Calculated properties

Calculations on TaNiGe(112) (space group Pnma) (spin-paired calculation) with r2SCAN yield a specific surface energy of 2.0 J/m².

With r2SCAN+rVV10, we obtain for the (0001) surface of GeSb2Se4 (space group R3m) a specific surface energy of 0.2 J/m².